crystal & space group & method & result & experiment \\
\hline
fluorite TiO2 & Fm-3m, #225 & GGA-PBEsol & GH 86.69 GPa; Hill Young's modulus EH 234.8 GPa; single-crystal elastic constant C11 627.1 GPa; single-crystal elastic constant C12 88.92 GPa; single-crystal elastic constant C44 30.59 GPa & TiO2 (phase not stated): shear modulus = 112 GPa (298 K, isotropic average from single-crystal elastic constants), Young's modulus = 280 GPa (typical, dense ceramic) \\
tetragonal Sr2ZrPbO6 & P4/mmm, #123 & SevenNet-l3i5 (machine-learned potential) & GH 68.24 GPa; Hill Young's modulus EH 174.7 GPa; single-crystal elastic constant C11 221.2 GPa; single-crystal elastic constant C12 104.8 GPa; single-crystal elastic constant C13 71.20 GPa; single-crystal elastic constant C33 252.5 GPa & - \\
tetragonal Mg5Cd3S8 & P-42m, #111 & PET-MAD-S 1.6 (machine-learned potential) & GH 18.89 GPa; Hill Young's modulus EH 51.24 GPa; energy relative to the P-4 ordering 1.070 meV atom⁻¹ & - \\
monoclinic SnWO5 & Cc, #9 & PET-OMat-S (machine-learned potential) & GH 56.93 GPa; Hill Young's modulus EH 138.9 GPa; Poisson's ratio (Voigt–Reuss–Hill average) 0.220; longitudinal sound velocity vl (polycrystalline) 4.701 km s⁻¹; shear sound speed (polycrystalline) 2.816 km s⁻¹; Debye temperature from elastic constants 398.2 K & - \\
orthorhombic RbAg2I3 & Cmcm, #63 & SevenNet-0 (machine-learned potential) & GH 3.24 GPa; Hill Young's modulus EH 8.61 GPa; Poisson's ratio (Voigt–Reuss–Hill average) 0.329; longitudinal sound velocity vl (polycrystalline) 1.672 km s⁻¹; shear sound speed (polycrystalline) 0.844 km s⁻¹; Debye temperature from elastic constants 81.40 K & - \\
Mn3PtCo2Sb3 & P3m1 & PET-OMat-S (machine-learned potential) & GH 42.70 GPa; Hill Young's modulus EH 113.9 GPa; single-crystal elastic constant C11 166.8 GPa; single-crystal elastic constant C12 87.88 GPa; single-crystal elastic constant C13 84.88 GPa; single-crystal elastic constant C33 180.2 GPa & - \\
tetragonal CdBrI & P-4m2, #115 & LDA & GH 6.71 GPa; Hill Young's modulus EH 18.31 GPa; single-crystal elastic constant C11 41.78 GPa; single-crystal elastic constant C12 12.25 GPa; single-crystal elastic constant C13 19.32 GPa & - \\
SnGeSi6 & R3m & GFN1-xTB (tight binding) & GH 36.69 GPa; Hill Young's modulus EH 95.83 GPa; single-crystal elastic constant C11 135.9 GPa; single-crystal elastic constant C12 60.90 GPa; single-crystal elastic constant C13 52.97 GPa; single-crystal elastic constant C33 135.9 GPa & - \\